HSE06, on the structure from r²SCAN gives chalcopyrite BeSiP<sub>2</sub> a HSE06 electronic dielectric constant of 8.32.
HSE06, on the structure from HSEsol gives SrGa2Se4 (Cccm) a HSE06 electronic dielectric constant of 5.67.